Simulation summary

crystal & symmetry & theory & result \\
\hline
BaSrSnTiO$_{6}$ & Pmmm & GGA-PBEsol & ρ 6.226 g cm⁻³; ⟨d$_{NN}$⟩ 2.148 Å; lattice parameter along the a axis 4.030 Å; lattice parameter b 5.669 Å; lattice constant c 5.691 Å; average distance from the Sn site to its 6 nearest neighbors 2.046 Å \\
ScAl$_{2}$N$_{3}$ & Cm & GGA-PBEsol & ρ 3.425 g cm⁻³; ⟨d$_{NN}$⟩ 1.916 Å; lattice parameter along the a axis 11.26 Å; lattice parameter b 3.253 Å; lattice constant c 7.534 Å; interaxial angle β in the conventional cell 98.00 ° \\